Crystal; Symmetry; Theory; Density of states within about 0.4 eV of the Fermi energy [states/eV per atom]; Voigt–Reuss–Hill shear modulus [GPa]; Young's modulus (Voigt–Reuss–Hill average) [GPa]; max. Γ phonon freq. (computed cell) [cm^-1]; ν_VRH; Isotropic aggregate V_P [km/s]
ordered Ta₀.₂₅Nb₀.₇₅Pt₂; Immm; PBEsol; 0.458; 70.05; 193.2; 204.2; 0.379; 4.530